First-principles data

Compound	Space group	Theory	Result
Zr5Cd3	P4/mmm	r2SCAN	mean Zr Bader volume 20.0 Å^3; mean Cd Bader volume 25.1 Å^3
rhombohedral La8NSe4S3	R-3m	r²SCAN+rVV10	mean La Bader volume 22.8 Å^3; mean N Bader volume 18.5 Å^3; mean Se Bader volume 32.5 Å^3; mean S Bader volume 27.4 Å^3
MgHfAu4	C2/m	r2SCAN	mean Mg Bader volume 5.6 Å^3; mean Hf Bader volume 12.7 Å^3; mean Au Bader volume 22.4 Å^3
Rb3K2PuO6	C2/m	r²SCAN+U	mean Rb Bader volume 25.8 Å^3; mean K Bader volume 19.3 Å^3; mean Pu Bader volume 13.3 Å^3; mean O Bader volume 16.5 Å^3
tetragonal SrY2Sn9	P4/mmm	r2SCAN	mean Sr Bader volume 18.6 Å^3; mean Y Bader volume 17.3 Å^3; mean Sn Bader volume 29.7 Å^3
orthorhombic Ba5CaMg6	Immm	r2SCAN	mean Ba Bader volume 36.3 Å^3; mean Ca Bader volume 20.1 Å^3; mean Mg Bader volume 46.4 Å^3
triclinic C10H24AlN3	P-1	r²SCAN+rVV10	mean N Bader volume 10.3 Å^3; mean H Bader volume 6.7 Å^3; mean Al Bader volume 4.7 Å^3; mean C Bader volume 9.4 Å^3
orthorhombic LaIr2Sn4	Pnma	r2SCAN	mean La Bader volume 21.4 Å^3; mean Ir Bader volume 24.4 Å^3; mean Sn Bader volume 20.6 Å^3
orthorhombic SrBi2Te4	Cmcm	r²SCAN+rVV10	mean Sr Bader volume 21.4 Å^3; mean Bi Bader volume 26.4 Å^3; mean Te Bader volume 44.0 Å^3
In2Bi	I4/mmm	r²SCAN+rVV10	mean In Bader volume 26.1 Å^3; mean Bi Bader volume 31.9 Å^3
Hf5Al3C	P63/mcm	r2SCAN	mean Hf Bader volume 16.3 Å^3; mean Al Bader volume 22.4 Å^3; mean C Bader volume 13.5 Å^3
tetragonal CoMnTeO6	P4_2nm	r²SCAN+U	mean Co Bader volume 8.4 Å^3; mean Mn Bader volume 6.9 Å^3; mean Te Bader volume 8.7 Å^3; mean O Bader volume 11.6 Å^3
rhombohedral LuBi3O6	R-3	r2SCAN	mean Lu Bader volume 11.8 Å^3; mean Bi Bader volume 20.6 Å^3; mean O Bader volume 15.9 Å^3
orthorhombic perovskite BaHfS3	-	r2SCAN	mean Ba Bader volume 26.2 Å^3; mean Hf Bader volume 12.2 Å^3; mean S Bader volume 28.3 Å^3
BaCaTe2	I41/amd	r²SCAN+rVV10	mean Ba Bader volume 28.2 Å^3; mean Ca Bader volume 16.1 Å^3; mean Te Bader volume 53.6 Å^3
monoclinic Ag2PS5	Cm	r²SCAN+rVV10	mean Ag Bader volume 21.4 Å^3; mean P Bader volume 10.5 Å^3; mean S Bader volume 24.4 Å^3
triclinic C16H12BF4FeNO2	P-1	r²SCAN+rVV10	mean N Bader volume 11.4 Å^3; mean H Bader volume 6.2 Å^3; mean Fe Bader volume 8.8 Å^3; mean B Bader volume 1.0 Å^3; mean C Bader volume 10.4 Å^3; mean O Bader volume 17.7 Å^3
monoclinic PtSnSe4	C2/m	r²SCAN+rVV10	mean Pt Bader volume 17.7 Å^3; mean Sn Bader volume 16.7 Å^3; mean Se Bader volume 27.1 Å^3
W12SiB6	Im-3	r2SCAN	mean W Bader volume 14.2 Å^3; mean Si Bader volume 13.2 Å^3; mean B Bader volume 8.4 Å^3
monoclinic CsBaVS4	P2_1/m	r²SCAN+rVV10	mean Cs Bader volume 37.5 Å^3; mean Ba Bader volume 26.3 Å^3; mean V Bader volume 9.5 Å^3; mean S Bader volume 33.2 Å^3
monoclinic SrCO3	P2_1/m	r2SCAN	mean Sr Bader volume 16.7 Å^3; mean C Bader volume 3.4 Å^3; mean O Bader volume 15.5 Å^3
tetragonal Ca4As2N	I4/mmm	r2SCAN	mean Ca Bader volume 14.1 Å^3; mean As Bader volume 44.4 Å^3; mean N Bader volume 17.6 Å^3
orthorhombic Sr2NiZnGa2	Ibam	r2SCAN	mean Sr Bader volume 22.5 Å^3; mean Ni Bader volume 17.2 Å^3; mean Zn Bader volume 18.7 Å^3; mean Ga Bader volume 30.0 Å^3
monoclinic Sc2Nb4Al3C3	C2/c	r2SCAN	mean Sc Bader volume 11.2 Å^3; mean Nb Bader volume 15.1 Å^3; mean Al Bader volume 21.4 Å^3; mean C Bader volume 12.6 Å^3